First-principles data

* Na2TiS3 in C2/m: hybrid DFT (HSE06) magnetic moment 0.00 μB/atom
* CdNa₂Te₂ in P-4m2: HSEsol magnetic moment 0.00 μB/atom
* C₂MoV in P6₃/mmc: DFT (r2SCAN) bulk modulus B0 321 GPa
* CaCoRh₂Si₂ in Cmmm: DFT (r2SCAN) formation energy from the elements -0.77 eV per atom
* BiCu2I5 in I4/m: hybrid DFT (HSE06) calculated direct band gap 1.13 eV
* AuCs₅Se₂ in P4/nmm: hybrid DFT (HSE06) calculated direct band gap 2.47 eV
* Mg₂N₅U₂ in Cmmm: DFT (PBE) cell volume per atom 15.4 Å³/atom
* rhodium oxyhydroxide in Pmn2₁: DFT (PBEsol) cell volume per atom 8.1 Å³/atom